Calculated properties

GGA-PBEsol run on Hf2Mn3Ir in R-3m, -1% biaxial strain in the (11-20) plane (remark: not the ground state; doubtful; without LO-TO splitting) finished: highest phonon wavenumber at q = 0 (without LO–TO splitting) = 328 1/cm
PET-OMat-S (machine-learned potential) run on Hf4FeNi in P4/mmm finished: polycrystalline shear modulus in the Voigt-Reuss-Hill approximation = 44.88 GPa, aggregate Young's modulus Y (VRH) = 120.3 GPa, C11 = 218.8 GPa, C12 = 72.19 GPa, C13 = 96.70 GPa, C33 = 165.9 GPa
LC-ωPBE+SOC run on In2Al5Sb4As3 in R3m, at 1 GPa finished: calculated minimum direct energy gap = 5.404 eV
optPBE-vdW run on CsRbAu2O4 in Amm2 finished: volume per atom = 23.7 A^3/atom
HSEsol run on IrCu2Al in P2/m finished: calculated bandgap = 0.00 eV
OFR2 run on TiPdNiGa in F-43m finished: ΔEf = -0.57 eV per atom
r2SCAN+D3(BJ) run on FeS in P4/nmm, +2% uniaxial strain along [100], other dimensions held finished: frequency of the lowest Γ-point optical mode (negative values denote imaginary frequencies) = 258.5 1/cm
r²SCAN run on HfTi2B6 in P6/mmm, on the lattice of HfZr2B6 finished: intrinsic resistivity at 300 K = 10.4 μΩ·cm